| Crystal | Space group | Case | Functional | Remark | Result |
|---|---|---|---|---|---|
| C14 YOs2 | P63/mmc | - | GGA-PBEsol | not checked against measurements; the lattice has imaginary phonons at 295 K in one or more functionals | (ħω_p,a)² 14.2 eV²; ħ²ω_p² (Drude, E ∥ c) 24.9 eV² |
| Nb5B6 | Cmmm | a < b setting | RPBE | not checked against measurements | (ħω_p,a)² 25.6 eV²; (ħω_p,b)² 24.1 eV²; ħ²ω_p² (Drude, E ∥ c) 21.0 eV² |